{"formula": "Ge–Si bond oxidation in Ge(SiH3)(OH)2-SiH3 (SiGe model cluster) by aqueous HO2⁻", "case": "1 further explicit water, etchant at 1 mol/L, multistep oxidation", "xc": "ωB97M-V/C-PCM//B3LYP-D4", "remark": "this method missed its lab check; the change with temperature is unreliable; with so few waters the separated reactants lie too high, so the etchant seems too reactive; ωB97M-V's barriers for Ge and SiGe are far above those from measured etch rates", "base-10 logarithm of the per-bond Eyring rate in s⁻¹ at 80 °C and an etchant concentration of 1 mol L⁻¹": 6.5}